Task: estimate the r2SCAN+rVV10 result for monoclinic Ba₂UNpS₆ (P2₁/c).
Answer: mean Bader basin volume V_Bader of Ba 27.4 Å³, mean Bader basin volume V_Bader of U 18.4 Å³, mean Bader basin volume V_Bader of Np 20.1 Å³ and mean Bader basin volume V_Bader of S 30.9 Å³

Task: estimate the r²SCAN result for TiNb3Ga4 (Pmn21).
Answer: position of the reflectivity dip 390 nm and reflectance at the dip minimum 48 %

Task: estimate the r²SCAN result for monoclinic Mg₅NpN₅ (C2/m).
Answer: effective mass of holes at an angle of 17° to [101] 1.4 m_0, hole effective mass along [010] 1.5 m_0 and effective mass of holes at an angle of 11° to [101̄] 1.9 m_0

Q: What does r²SCAN give for rhombohedral CaScAu₄Zn₂ (R3̄m)?
A: The unscreened intraband plasma energy is 5.58 eV, the minimum principal-axis bare plasma energy ħω_p,min is 3.82 eV, the position of the lowest plasmon resonance is 11.63 eV, the LSPR quality factor −ε′/ε″ (λ = 633 nm) is 0.84, the solar absorptance of an opaque sample is 28 % and the daylight transmittance of a 10 nm film is 36 %.

Task: estimate the r²SCAN result for monoclinic HfTi₂NiPd₃As₄ (Pm).
Answer: occupation n_4d per Pd atom 9.2, centre of gravity of the occupied Pd 4d states with respect to the Fermi energy -3.84 eV, occupation n_4s per As atom 1.6, centre of gravity of the occupied As 4s states with respect to the Fermi energy -12.12 eV, occupation n_4p per As atom 3.8 and centre of gravity of the occupied As 4p states with respect to the Fermi energy -4.24 eV

Task: estimate the r²SCAN result for rhombohedral Ca₃Pt₂ (R3̄).
Answer: plasma frequency ω_p 2.50 eV, root-mean-square Fermi velocity 4.03 ×10⁵ m/s, product of electrical resistivity ρ and carrier mean free path λ 33.5 ×10⁻¹⁶ Ω m², smallest principal plasma frequency 2.28 eV, ħω_p (max) 2.88 eV and resistivity–mean free path product along the best axis 26.9 ×10⁻¹⁶ Ω m²

Task: estimate the r²SCAN result for orthorhombic ZnIn₂GaSn₂ (Ibam).
Answer: mean atomic volume 24.6 Å³ per atom

Task: estimate the r²SCAN result for hexagonal MgIrZn₄ (P6/mmm).
Answer: B_0 115 GPa

Q: What does r²SCAN give for cubic GdRh₄Cd (F4̄3m)?
A: The gadolinium electric field gradient (V_zz) is 0.00 ×10²¹ V/m², the rhodium electric field gradient (V_zz) is -0.73 ×10²¹ V/m², the asymmetry parameter of the electric field gradient at Rh is 0.00 and the cadmium electric field gradient (V_zz) is 0.00 ×10²¹ V/m².

Q: What does r²SCAN give for hexagonal Mg₂Ni₃Sn (P6₃/mmc)?
A: The mean atomic volume is 14.8 Å³ per atom.

Task: estimate the r²SCAN result for hexagonal Ru₃Zn (P6̄m2).
Answer: unscreened intraband plasma energy 5.85 eV, minimum principal-axis bare plasma energy ħω_p,min 3.43 eV, position of the lowest plasmon resonance 11.69 eV, LSPR quality factor −ε′/ε″ (λ = 633 nm) 0.25, solar absorptance of an opaque sample 30 % and daylight transmittance of a 10 nm film 8 %

Task: estimate the r2SCAN+U+rVV10 shifted to the HSE06 gap result for monoclinic MnGa₂Br₂Cl₆ (C2/m).
Answer: direct absorption onset at α = 1 μm⁻¹ 4.91 eV, computed absorption onset relative to the band gap 0.15 eV, direct absorption onset at α = 10 μm⁻¹ 5.69 eV, α_direct at λ = 589 nm 0.00 per μm and ideal PCE at 0.5 μm absorber thickness (direct transitions only) 0.0 %

Q: What does r²SCAN give for Y2NiIrGa4 (Amm2)?
A: The nickel electric field gradient (V_zz) is 3.14 ×10²¹ V/m², the asymmetry parameter of the electric field gradient at Ni is 0.30, the magnitude of e²qQ/h at the Ni site is 12.3 MHz and the Ni NQR frequency ν_NQR (highest line) is 6.25 MHz.

Task: estimate the r²SCAN result for hexagonal RuNb₃S₆ (P6₃22).
Answer: B_0 113 GPa

Task: estimate the r²SCAN result for TiMoCr4 (F-43m).
Answer: optical reflectivity R at 450 nm 60 %, optical reflectivity R at 550 nm 66 %, optical reflectivity R at 633 nm 67 % and optical reflectivity R at 650 nm 66 %

Task: estimate the r²SCAN result for Y5Al2As (I4/mcm).
Answer: single-crystal elastic constant C11 109 GPa, single-crystal elastic constant C12 11.5 GPa, single-crystal elastic constant C13 50.5 GPa, single-crystal elastic constant C33 68.2 GPa, single-crystal elastic constant C44 40.7 GPa and single-crystal elastic constant C66 30.5 GPa